At the HSE06 level, GaBN$_2$ (space group P-6m2) shows a calculated lowest direct band-gap energy E$_{dir}$ of 3.090 eV.

According to r2SCAN+D3(BJ), carbon disulfide (space group Pnma) (at 0.5 GPa) has a calculated lowest direct band-gap energy E$_{dir}$ of 3.145 eV.

According to HISS, ordered K$_{0.25}$Rb$_{0.75}$LiTe (space group I4mm) has a calculated lowest direct band-gap energy E$_{dir}$ of 3.470 eV.

According to B3LYP, Ag$_2$CdSiS$_2$Se$_2$ (space group C2) (+0.8% uniaxial strain along [010]) has a calculated lowest direct band-gap energy E$_{dir}$ of 2.143 eV.

According to HSE06+D3(BJ), TiBr$_2$I$_2$ (space group Cmmm) has a calculated lowest direct band-gap energy E$_{dir}$ of 1.196 eV.

According to DD-r2SCANH+SOC, Pb2CdS2Se (space group Imm2) has a calculated lowest direct band-gap energy E$_{dir}$ of 1.072 eV.

At the PBEsol level, ordered HgBe$_2$S$_{1.5}$Se$_{1.5}$ (space group P3m1) shows a calculated lowest direct band-gap energy E$_{dir}$ of 0.984 eV.

At the HSE06 level, Ti2ZrO6 (space group P-3m1) shows a calculated lowest direct band-gap energy E$_{dir}$ of 3.220 eV.

At the MS0 level, PbZrTi$_2$O$_7$ (space group P2$_1$/m) (on the lattice of PbHf2ZrO7) shows a calculated lowest direct band-gap energy E$_{dir}$ of 3.151 eV.

According to HSE06, Ga3SiCP2N (space group Pm) has a calculated lowest direct band-gap energy E$_{dir}$ of 1.363 eV.

At the DD-r2SCANH level, ordered Cs$_{0.5}$Rb$_{0.5}$CaSb (space group P4mm) shows a calculated lowest direct band-gap energy E$_{dir}$ of 2.787 eV.

At the mBJ level, zirconium germanate (space group I-4m2) shows a calculated lowest direct band-gap energy E$_{dir}$ of 4.881 eV.

At the HSE06@PBE level, ordered LuTa$_{0.5}$Nb$_{0.5}$O$_4$ (space group P2) shows a calculated lowest direct band-gap energy E$_{dir}$ of 5.782 eV.

According to evGW0@r2SCAN, B4BiAsSb2 (space group Amm2) (+1.6% biaxial strain in the (001) plane) has a calculated lowest direct band-gap energy E$_{dir}$ of 0.847 eV and a median of the energy distribution of optical transitions of 5.149 eV.

According to r2SCANh, Ba$_2$MgS$_2$Br$_2$ (space group I4/mmm) (+2.4% biaxial strain in the (001) plane) has a calculated lowest direct band-gap energy E$_{dir}$ of 4.035 eV.

According to HSE06+D3, copper gallium diselenide (space group Ibam) has a calculated lowest direct band-gap energy E$_{dir}$ of 2.457 eV and a hole conductivity effective mass (directional harmonic mean) of 0.479 m₀. As measured, CuGaSe2 (I-42d) has a hole mass of 1.2 m_e. As measured, CuGaSe2 (chalcopyrite, I-42d) has a band gap of 1.68 eV.